interstitial O near the a-SiO$_{2}$/a-InGaZnO$_{4}$ interface, 5.7 Å inside amorphous InGaZnO$_{4}$ from interface 1, coordinated by 1 In, 1 O and 1 Zn in the +2 charge state and by 2 Ga, 1 In and 1 Zn in the -2 state by DFT-r2SCAN (remark: one site in one model; a metastable level in HSE06; the glass itself may hold the carrier; includes a wider rearrangement of the stack; the defect moves or rebonds away from this site; not converged with the cell's size; its depth differs with its charge; the same calculation in HSE06 missed its lab check) → thermodynamic transition level ε(-1/-2) relative to the valence band maximum of amorphous InGaZnO$_{4}$ 0.70 eV